## In2NO2PZn2 (space group Pm)
r2SCAN results
formation energy from the elements: -0.79 eV per atom

## CsFeMo2O8 (space group P-3), neutral Va_O defect (4-fold site), periodic cell with 36 atoms
r2SCAN results
remark: not the ground state; doubtful
theoretical width of the largest electronic gap close to E_F: 1.758 eV

## (100)-oriented Cd3S4Se2Zn3 surface (space group C2), 18.1 Å thick film
EV93 results
ionization potential: 5.60 eV

## Ag2SnTe3 (space group Fdd2), Bi_Te defect (site 1 of 3), 1-in-12 replacement
HSE06 results
theoretical width of the largest electronic gap close to E_F: 0.223 eV
theoretical gap between the highest occupied and lowest unoccupied levels: 0.000 eV
experimental value: undoped Ag2SnTe3 (phase not stated): band gap 0.08 eV (thermal gap, transport)

## (010)-oriented Cu2NiO3 surface (space group Pmmn), 9.3 Å thick film
LDA results
remark: not the ground state
density of states N(E) averaged over approximately E_F ± 0.2 eV: 0.873 states/eV per atom
degree of spin polarisation around E_F: 0.58 %

## BaSr4O5 (space group C2/m)
PBEsol results
remark: without LO-TO splitting
maximum zone-center phonon frequency (no LO-TO splitting): 402 1/cm

## CsHPtF6 (space group C2), Ga substituting for Pt, 1 in 4
r2SCAN results
a: 8.005 angstrom
unit-cell edge length b: 8.549 angstrom
lattice parameter c: 5.044 angstrom
average bond length at the dopant site (6 nearest neighbors): 2.185 angstrom
ΔV/V (per-atom volumes): 2.604 %

## Ag2Si4Y3 (space group C2/m), neutral Va_Ag defect, periodic cell with 27 atoms
LDA results
density of states N(E) averaged over approximately E_F ± 0.4 eV: 0.404 states/eV per atom

## C2N5Zr7 (space group C2/m), neutral Va_Zr defect (site 3 of 4), 42-atom simulation cell, with respect to the elemental phases
r2SCAN+SOC results
remark: doubtful: it includes the strain energy of another functional's geometry
formation enthalpy: 5.72 eV

## AuCuZr (space group I4mm)
r2SCAN results
formation energy from the elements: -0.39 eV per atom

## Ba3CaO9Rh2 (space group P-3m1), Al_Rh defect, 1-in-4 replacement
PBEsol results
degree of spin polarisation around E_F: -18.82 %

## RbC2N2I3 (space group Pmmn), Te substituting for I (1-fold site), 1 in 12
r2SCAN+rVV10 results
theoretical width of the largest electronic gap close to E_F: 2.133 eV
theoretical gap between the highest occupied and lowest unoccupied levels: 0.799 eV

## Mg2Co3CuO8 (space group R3m)
r2SCAN+rVV10 results
theoretical width of the largest electronic gap close to E_F: 0.852 eV
theoretical gap between the highest occupied and lowest unoccupied levels: 0.067 eV

## (110)-oriented Hf3MoRu2 surface (space group P4/mmm), 11.4 Å thick film
MS-B86bl results
remark: doubtful: it includes the strain energy of another functional's geometry
specific surface energy: 2.47 J/m^2

## Cd4HgSe5 (space group I-4m2)
r2SCAN+D3(BJ) results
remark: doubtful: it includes the strain energy of another functional's geometry
formation energy from the elements: -0.63 eV per atom

## Ge2Ni4Sc3Si2 (space group Immm), neutral Si_Ge defect, periodic cell with 33 atoms
MGGAC results
density of states N(E) averaged over approximately E_F ± 0.4 eV: 0.477 states/eV per atom